First-principles data

r2SCAN gives monoclinic La₂NiGaO₆ (space group C2/m) (no spin) a computed E_g of 0.00 eV.
CAM-B3LYP predicts that rhombohedral RbYbSe₂ (space group R3̄m) (+1% biaxial strain in the (0001) plane) (remark: 4f levels left out) has a computed E_g of 5.72 eV.
HSE06 gives orthorhombic Lu₂Ir₅B₄ (space group Fmmm) a computed E_g of 0.00 eV.
MGGAC predicts that FeNi9Zn2 (space group P4/mmm) (at 2.5 GPa) has a computed E_g of 0.00 eV.